amorphous Si-O-C network in which 9% of the atoms are C and none are H (model stoichiometry Si42C10O64), one HCl molecule, at the transition state in the bottleneck of one simulation cell, within a ring of 7 Si and 7 O, centered 2.33 Å from the nearest atom of the unperturbed glass, shortest contact H···O 2.19 Å by r2SCAN+rVV10 (remark: the glass is a bond-switching model; for the intact gas, which may also react with the glass) -> harmonic vibrational frequency of the guest's highest mode with the glass atoms frozen 2920 cm^-1, harmonic wavenumber ν̃ of the 2nd highest guest mode in a rigid glass matrix 360 cm^-1, 3rd highest harmonic frequency from the guest-only partial Hessian 280 cm^-1, 4th highest harmonic vibrational wavenumber of the guest in the rigid glass 250 cm^-1, 5th highest harmonic vibrational wavenumber of the guest in the rigid glass 150 cm^-1